First-principles data

monoclinic zirconium oxide (No. 14), complex formed by a Ta-for-Zr substitution and a La-for-Zr substitution, charge +1, spin 1/2, about C1 symmetry, nucleus: O with 1 O at 2.09 Å, 1 Ta at 2.12 Å and 3 Zr at 2.22 to 2.71 Å, with the most spin | PBEsol on HSE06 geometries (remark: a lower, rearranged state exists) | isotropic part of the ¹⁷O hyperfine tensor: -45.3 MHz | ¹⁷O dipolar hyperfine coupling T (A∥ = a_iso + 2T): -74.2 MHz | nuclear quadrupole coupling constant of ¹⁷O: -6.27 MHz | spin-up minus spin-down electron count in the atom's Voronoi cell: 0.470 electrons
ferroelectric orthorhombic hafnium dioxide, Y-for-Hf substitution, charge +1, spin 1, about C1 symmetry, nucleus: O with 3 Hf at 2.13 to 2.27 Å and 1 O at 2.33 Å, with the most spin | r2SCAN on HSE06 geometries (remark: a lower, rearranged state exists; the defect's images may have set the spin's place; the electron may be partly the host's own; in a test radical the isotropic part was over 25% off the all-electron value) | isotropic part of the ¹⁷O hyperfine tensor: -38.9 MHz | ¹⁷O dipolar hyperfine coupling T (A∥ = a_iso + 2T): -40.2 MHz
α-Al2O3 (R-3c), Tc on Al's site, charge 0, spin 1, about C1 symmetry, nucleus: O with 3 Al at 1.83 to 1.98 Å and 1 Tc at 2.00 Å, 2.0 Å from the atom with the most spin | DD-PBE0 on HSE06 geometries | isotropic part of the ¹⁷O hyperfine tensor: -0.77 MHz | ¹⁷O dipolar hyperfine coupling T (A∥ = a_iso + 2T): 3.03 MHz | nuclear quadrupole coupling constant of ¹⁷O: 2.72 MHz | spin-up minus spin-down electron count in the atom's Voronoi cell: 0.081 electrons
alpha-quartz germanium oxide (No. 152), complex formed by an Y-for-Ge substitution and a F-for-O substitution, charge -1, spin 1/2, about C1 symmetry, nucleus: O with 1 Ge at 1.69 Å and 1 Y at 2.09 Å, 3.38 Å from the atom with the most spin | HSE06 hybrid DFT (remark: this charge is never the stable one) | isotropic part of the ¹⁷O hyperfine tensor: -16.3 MHz | ¹⁷O dipolar hyperfine coupling T (A∥ = a_iso + 2T): -1.25 MHz | nuclear quadrupole coupling constant of ¹⁷O: -6.45 MHz | η_EFG: 0.08 | spin-up minus spin-down electron count in the atom's Voronoi cell: 0.023 electrons | s-projected spin magnetization within the atom's PAW sphere: 0.002 electrons